r2SCAN+rVV10 gives one Xe atom in vitreous SiO<sub>2</sub> (solute at rest in its lowest-energy site in one amorphous cell, centred 3.23 Å from the nearest atom of the solute-free host, minimum solute–host separation r(Xe–O) = 3.31 Å) (remark: a learned potential made the glass) a harmonic wavenumber ν̃ of the highest-frequency guest mode in a rigid glass matrix of 70 1/cm, a harmonic vibrational frequency of the guest's 2nd highest mode with the glass atoms frozen of 60 1/cm and a 3rd highest guest harmonic frequency in the frozen-host approximation of 30 1/cm.